Calculations on SrMgCu2Hg2 (space group #164) with PBEsol yield a volume of 21.1 Å^3/atom.
Calculations on Mg3Ga (space group Pm-3m) with PET-OMat-S (machine-learned potential) yield a volume of 20.5 Å^3/atom.
With SevenNet-l3i5 (machine-learned potential), we obtain for CuAuSn8 (space group #21) a volume of 25.5 Å^3/atom.
Calculations on K2CuAuO4 (space group #38) with r2SCAN yield a volume of 18.3 Å^3/atom.
With r²SCAN+D3(BJ), we obtain for TiRu7 (space group #187) a volume of 13.6 Å^3/atom.
With BEEF-vdW, we obtain for Au5Ag (space group Cmmm) a volume of 18.6 Å^3/atom.
With SOGGA11, we obtain for wurtzite MgSe (space group P63mc) (-1.2% biaxial strain in the (10-10) plane) a volume of 27.1 Å^3/atom.
With r2SCAN, we obtain for Mg2B (space group R-3m) a volume of 15.8 Å^3/atom.